{"formula": "Nb2IrAl3(10-10) slab", "sg": "P63/mmc, #194", "case": "film thickness 4.5 Å", "xc": "r2SCAN+SOC", "remark": "doubtful", "density of states within about 0.2 eV of the Fermi energy [states/eV per atom]": 1.026}
{"formula": "Y2IrSi2", "sg": "P4/mbm, #127", "xc": "SCAN+rVV10", "density of states within about 0.2 eV of the Fermi energy [states/eV per atom]": 0.472}
{"formula": "Sb3Se4", "sg": "C2/m, #12", "xc": "LDA", "remark": "doubtful: the cells may differ in a second way, such as a distortion that only some of them made, so their differences needn't come from the stated change", "density of states within about 0.2 eV of the Fermi energy [states/eV per atom]": 0.290}
{"formula": "NiAuSnSb", "case": "(11-20) film, ~10 Å thick, indexed on the ordered crystal's axes", "xc": "rev-vdW-DF2", "density of states within about 0.2 eV of the Fermi energy [states/eV per atom]": 0.532}